Simulation summary

Within rev-vdW-DF2, cyclic C(CH3)CH2CH2CHCH adsorbed on the Rh(100) surface is found to have a shortest bond from adsorbate C to surface Rh of 2.11 Å and a longest C-C bond length within the adsorbate of 1.54 Å.